DFT results

We ran DFT (r2SCAN) on a neutral Si-on-Au antisite in Ti4AuSiN2 (P-6m2) (32-atom cell) and found that its mean radial shift ⟨Δr⟩ of the defect's first neighbours (negative if inward) is -0.007 Å and its greatest distance moved by any host atom is 0.024 Å.
We ran DFT (r2SCAN) on a neutral Te vacancy (site 3 of 7) in Be3Zn4Te7 (R3m) (42-atom cell) and found that its mean radial shift ⟨Δr⟩ of the defect's first neighbours (negative if inward) is -0.346 Å and its greatest distance moved by any host atom is 1.687 Å.
We ran DFT (r2SCAN) on a neutral As vacancy (V(As)) (site 3 of 6) in Al₄GaInAs₆ (P3m1, no. 156) (supercell size: 48 atoms) and found that its mean radial shift ⟨Δr⟩ of the defect's first neighbours (negative if inward) is -0.173 Å and its greatest distance moved by any host atom is 0.434 Å.
We ran DFT-PBEsol on a neutral Co vacancy (site 2 of 3) in Co6NiSi7 (C2/m) (28-atom cell) and found that its mean radial shift ⟨Δr⟩ of the defect's first neighbours (negative if inward) is -0.086 Å and its greatest distance moved by any host atom is 0.244 Å.
We ran DFT (r2SCAN) on a neutral Bi vacancy (V(Bi)) in BiNa₂SbTe₄ (P2/m, no. 10) (supercell size: 32 atoms) and found that its mean radial shift ⟨Δr⟩ of the defect's first neighbours (negative if inward) is 0.017 Å and its greatest distance moved by any host atom is 0.146 Å.
We ran DFT (r2SCAN) on a neutral W vacancy in V3W (P4/mmm) (32-atom cell) and found that its mean radial shift ⟨Δr⟩ of the defect's first neighbours (negative if inward) is -0.116 Å and its greatest distance moved by any host atom is 0.117 Å.
We ran DFT (r2SCAN) on a neutral Ir vacancy (V(Ir)) in AgIrBa₂N (P4/mmm, no. 123) (supercell size: 30 atoms) and found that its mean radial shift ⟨Δr⟩ of the defect's first neighbours (negative if inward) is 0.142 Å and its greatest distance moved by any host atom is 0.142 Å.
When a neutral Ni-on-Al antisite defect (Ni(Al)) (12-fold site) in Al₂NiTi (P3m1, no. 156) (supercell size: 36 atoms) is calculated with DFT (r2SCAN), the mean radial shift ⟨Δr⟩ of the defect's first neighbours (negative if inward) is -0.063 Å and the greatest distance moved by any host atom is 0.098 Å.
When a neutral Mg vacancy (site 5 of 5) in Mg15Mn (P-6m2) (48-atom cell) is calculated with DFT-PBEsol, the mean radial shift ⟨Δr⟩ of the defect's first neighbours (negative if inward) is -0.039 Å and the greatest distance moved by any host atom is 0.132 Å.
When a neutral Cu-on-Si antisite defect (Cu(Si)) (next to 4 Ir and 1 Si) in CuIr₂Sr₂Si₃ (Amm2, no. 38) (supercell size: 32 atoms) is calculated with DFT (r2SCAN), the mean radial shift ⟨Δr⟩ of the defect's first neighbours (negative if inward) is 0.050 Å and the greatest distance moved by any host atom is 0.095 Å.
When a neutral Sn vacancy (V(Sn)) in Sn₄Au₃U₃ (I-43d, no. 220) (supercell size: 40 atoms) is calculated with DFT-PBEsol (remark: not the ground state), the mean radial shift ⟨Δr⟩ of the defect's first neighbours (negative if inward) is -0.144 Å and the greatest distance moved by any host atom is 0.145 Å.
When a neutral Cu-on-Al antisite in RhCuAl2 (Fm-3m) (32-atom cell) is calculated with DFT (r2SCAN), the mean radial shift ⟨Δr⟩ of the defect's first neighbours (negative if inward) is 0.011 Å and the greatest distance moved by any host atom is 0.038 Å.
We ran DFT (r2SCAN) on a neutral Ga vacancy (V(Ga)) (site 5 of 5) in AlGa₅InSb₇ (Cm, no. 8) (supercell size: 28 atoms) and found that its mean radial shift ⟨Δr⟩ of the defect's first neighbours (negative if inward) is -0.253 Å and its greatest distance moved by any host atom is 0.397 Å.
When a neutral N vacancy (V(N)) (site 2 of 7) in In₂Sc₂Y₃N₇ (Imm2, no. 44) (supercell size: 28 atoms) is calculated with DFT (r2SCAN), the mean radial shift ⟨Δr⟩ of the defect's first neighbours (negative if inward) is 0.080 Å and the greatest distance moved by any host atom is 0.151 Å.
When a neutral As-on-Sn antisite defect (As(Sn)) in SnPbK₂As₂ (P3m1, no. 156) (supercell size: 24 atoms) is calculated with DFT (r2SCAN), the mean radial shift ⟨Δr⟩ of the defect's first neighbours (negative if inward) is -0.057 Å and the greatest distance moved by any host atom is 0.084 Å.
We ran DFT (r2SCAN) on a neutral N vacancy (V(N)) (site 4 of 8) in InSc₄Y₃N₈ (R3m, no. 160) (supercell size: 48 atoms) and found that its mean radial shift ⟨Δr⟩ of the defect's first neighbours (negative if inward) is 0.102 Å and its greatest distance moved by any host atom is 0.130 Å.